DFT results

Sc₂InGaAl₂N₆ in C2
functional: optB88-vdW
remark: doubtful: it includes the strain energy of another functional's geometry
energy relative to the composition-weighted average of ScInAlN₃ and ScGaAlN₃ in their Imm2 forms: 8.598 meV/atom